Within r²SCAN, TiRh₄Pt₄ in Cm is found to have a Drude plasma energy ħΩ_p of 3.79 eV, a root-mean-square Fermi velocity of 2.83 ×10⁵ m/s, a ρλ of 10.8 ×10⁻¹⁶ Ω m², a lowest Drude plasma frequency of 3.56 eV, a maximum plasma frequency of 4.14 eV and a product of bulk resistivity and mean free path (ρ0λ) along the optimal axis of 9.30 ×10⁻¹⁶ Ω m².
Within r²SCAN, Hf₂TaSn in P4/mmm is found to have a Drude plasma energy ħΩ_p of 3.92 eV, a root-mean-square Fermi velocity of 4.69 ×10⁵ m/s and a ρλ of 15.5 ×10⁻¹⁶ Ω m².
Rh5Al6 in Immm was studied in r²SCAN, where its Drude plasma energy ħΩ_p equals 4.33 eV, its root-mean-square Fermi velocity equals 5.78 ×10⁵ m/s, its ρλ equals 17.9 ×10⁻¹⁶ Ω m², its lowest Drude plasma frequency equals 3.23 eV, its maximum plasma frequency equals 5.56 eV and its product of bulk resistivity and mean free path (ρ0λ) along the optimal axis equals 10.4 ×10⁻¹⁶ Ω m².
BaGa₂Ge₂ in Cmcm was studied in r²SCAN, where its Drude plasma energy ħΩ_p equals 2.15 eV, its root-mean-square Fermi velocity equals 6.20 ×10⁵ m/s, its ρλ equals 69.8 ×10⁻¹⁶ Ω m², its lowest Drude plasma frequency equals 1.69 eV, its maximum plasma frequency equals 2.46 eV and its product of bulk resistivity and mean free path (ρ0λ) along the optimal axis equals 58.2 ×10⁻¹⁶ Ω m².
Within r²SCAN, Nb2Cr2C3 in C2/m is found to have a Drude plasma energy ħΩ_p of 2.64 eV, a root-mean-square Fermi velocity of 3.23 ×10⁵ m/s, a ρλ of 24.6 ×10⁻¹⁶ Ω m², a lowest Drude plasma frequency of 2.49 eV, a maximum plasma frequency of 2.71 eV and a product of bulk resistivity and mean free path (ρ0λ) along the optimal axis of 21.6 ×10⁻¹⁶ Ω m².
Hf₃ZrBi₄ in Pmmn was studied in r2SCAN+rVV10, where its Drude plasma energy ħΩ_p equals 4.29 eV, its root-mean-square Fermi velocity equals 5.65 ×10⁵ m/s, its ρλ equals 16.1 ×10⁻¹⁶ Ω m², its lowest Drude plasma frequency equals 3.61 eV, its maximum plasma frequency equals 4.59 eV and its product of bulk resistivity and mean free path (ρ0λ) along the optimal axis equals 14.3 ×10⁻¹⁶ Ω m².
Within r²SCAN, Ba₃In₂Si₄ in C2/m is found to have a Drude plasma energy ħΩ_p of 1.70 eV, a root-mean-square Fermi velocity of 4.04 ×10⁵ m/s, a ρλ of 74.3 ×10⁻¹⁶ Ω m², a lowest Drude plasma frequency of 1.13 eV, a maximum plasma frequency of 2.22 eV and a product of bulk resistivity and mean free path (ρ0λ) along the optimal axis of 48.9 ×10⁻¹⁶ Ω m².
Ba2Pt4Sb3As in P-4m2 was studied in r²SCAN, where its Drude plasma energy ħΩ_p equals 4.01 eV, its root-mean-square Fermi velocity equals 5.20 ×10⁵ m/s, its ρλ equals 18.6 ×10⁻¹⁶ Ω m², its lowest Drude plasma frequency equals 2.06 eV, its maximum plasma frequency equals 4.69 eV and its product of bulk resistivity and mean free path (ρ0λ) along the optimal axis equals 13.5 ×10⁻¹⁶ Ω m².
ScZrNi in Cm was studied in r²SCAN, where its Drude plasma energy ħΩ_p equals 2.10 eV, its root-mean-square Fermi velocity equals 2.01 ×10⁵ m/s, its ρλ equals 25.2 ×10⁻¹⁶ Ω m², its lowest Drude plasma frequency equals 1.37 eV, its maximum plasma frequency equals 2.83 eV and its product of bulk resistivity and mean free path (ρ0λ) along the optimal axis equals 15.6 ×10⁻¹⁶ Ω m².
CaMg₅ in P6/mmm was studied in r²SCAN, where its Drude plasma energy ħΩ_p equals 5.15 eV, its root-mean-square Fermi velocity equals 7.04 ×10⁵ m/s, its ρλ equals 14.2 ×10⁻¹⁶ Ω m², its lowest Drude plasma frequency equals 4.97 eV, its maximum plasma frequency equals 5.49 eV and its product of bulk resistivity and mean free path (ρ0λ) along the optimal axis equals 13.1 ×10⁻¹⁶ Ω m².
Within r²SCAN, Y₃Mg₃CuAuAl in P6̄ is found to have a Drude plasma energy ħΩ_p of 3.34 eV, a root-mean-square Fermi velocity of 4.24 ×10⁵ m/s, a ρλ of 20.3 ×10⁻¹⁶ Ω m², a lowest Drude plasma frequency of 1.89 eV, a maximum plasma frequency of 5.14 eV and a product of bulk resistivity and mean free path (ρ0λ) along the optimal axis of 8.39 ×10⁻¹⁶ Ω m².
Within r²SCAN, Mg₂Cu₂SbAs in Pm is found to have a Drude plasma energy ħΩ_p of 1.23 eV, a root-mean-square Fermi velocity of 3.80 ×10⁵ m/s, a ρλ of 132 ×10⁻¹⁶ Ω m², a lowest Drude plasma frequency of 1.16 eV, a maximum plasma frequency of 1.27 eV and a product of bulk resistivity and mean free path (ρ0λ) along the optimal axis of 124 ×10⁻¹⁶ Ω m².